r2SCAN+rVV10 predicts that BaCaPb (Pnma) has a shear modulus of 19 GPa and a Young's modulus of 47 GPa. r2SCAN, with independent particles gives PuTa2Ru3 (P4/mmm) a film's extinction coefficient k at 248 nm of 2.92 and a film's refractive index n at 248 nm of 2.30. r²SCAN predicts that SrLaNiRuO6 (Pc) has a net magnetic moment of 0.0 μB/atom. r²SCAN gives CrTaO4 (I41md) a formation energy of -2.8 eV/atom. r2SCAN+rVV10 predicts that Ca2HgCdS4 (I-42m) has a computed Kane energy of the transition across the least direct gap of 5.95 eV. HSE06 gives β-NaFeO2-type ZnGeN2 a lattice thermal conductivity along a at 300 K by the Boltzmann equation in HSE06 of 62.46 W/(m K), a lattice thermal conductivity along b at 300 K by the Boltzmann equation in HSE06 of 64.52 W/(m K), a lattice thermal conductivity along c at 300 K by the Boltzmann equation in HSE06 of 67.45 W/(m K), a free path beyond which half of the heat is carried at 300 K by the Boltzmann equation in HSE06 of 466.4 nm, a mean lattice thermal conductivity with one isotope of each element at 300 K by the Boltzmann equation in HSE06 of 69.87 W/(m K) and a share of the heat-carrying phonons' scattering that is by four-phonon collisions at 300 K by the Boltzmann equation in HSE06 of 3.3 %. r²SCAN predicts that the (110) surface of MgSiAsP (I212121) has a surface energy of 0.8 J/m2. HSE06 predicts that Nd2Ti2O7 pyrochlore (remark: 4f levels left out) has a computed least direct gap of 4.47 eV. HSE06 gives Bi2In4S9 (P-3c1) a computed least direct gap of 2.18 eV, a density of 5.41 g/cm³ and an energy above competing phases of 62 meV/atom. HSE06 predicts that AuSbF6 (R-3) has a computed least direct gap of 2.42 eV. r2SCAN+rVV10 gives the (111) facet of Y4Zr3O12 (P-1) a surface energy of 1.2 J/m2. r²SCAN gives GePN3 (Cc) a bulk modulus of 121 GPa. r²SCAN predicts that the (031) facet of HoFeCo (Imma) has a surface energy of 1.8 J/m2. r²SCAN predicts that Sc3TaN4 (P63/mmc) has a formation energy of -2.0 eV/atom. r2SCAN+rVV10 predicts that chalcopyrite CuAlTe2 has a computed Kane energy of the transition across the least direct gap of 3.15 eV. a thermal average over PBEsol's bands (fitted to HSE06's) gives BaCaGa4O8 (Imm2) an electrons' conductivity mass on HSE06's bands of 0.379 mₑ. G₀W₀@r2SCAN (with r2SCAN's spin-orbit coupling added) gives WZ InAs a computed least direct gap by G0W0 with spin-orbit coupling of 0.52 eV and a computed excess of the least direct gap over the band gap by G0W0 with spin-orbit coupling of 0.00 eV. HSE06, on the structure from r2SCAN+U, of the electrons alone, at long wavelengths gives Ni2Mo3O8 (P63mc) a birefringence of 0.460 and a refractive index of 2.434. r²SCAN predicts that Tb10In3Bi3 (P-62m) has a ratio of the second-greatest to the greatest of the three principal plasma energies of 1, a share of sunlight that a flat surface absorbs of 51 %, a transmittance of daylight through a film 10 nm thick of 29 %, a plasmonic quality −ε1/ε2 at 633 nm of 0.00, a reflectance at 633 nm of 48 % and a contrast of the reflectance between polarisations at 633 nm of 0 points. HSE06 gives SrGeTeO6 (P312) a computed band gap of 5.1 eV. r²SCAN gives Fe4Ni (Fmmm) a formation energy of 0.0 eV/atom. r2SCAN+rVV10 gives the (100) facet of C6O3N6 (P212121) (remark: perhaps lowered by a distortion) a surface energy of 0.1 J/m2. r²SCAN gives the (0001) facet of LiErS2 (R-3m) (remark: may be polar) a surface energy of 1.4 J/m2. the Boltzmann equation for a metal (r2SCAN, scaled by Ziman's formula, with PBEsol's spin-orbit correction) predicts that fluorite-type PtGa2 (Fm-3m) has a phonon-limited resistivity at 77 K by Ziman's formula in r2SCAN, with any correction for spin-orbit coupling of 2.40 μΩ cm.